According to PBEsol ΔSCF on r2SCAN+rVV10 geometries, a surface Ta atom (bonded to 5 N, and to Cl and Mo of the adsorbate; 0.4 Å below the adsorbate-free surface's top heavy atom; one of 2 alike) beside intact adsorbed MoCl5 on bare cubic TaN(100), distorted (coverage 0.65 per nm²) (remark: its lab check passed, but had no case like this; the thin slab distorts; the surface is metastable, as it has a lower form; may be in another magnetic state; the slab is probably too thin, so it may be 0.4 eV off; its calibration, in a metal, may not carry over) has a BE(Ta 4f7/2) relative to the Fermi edge with single-line experimental calibration of 23.92 eV.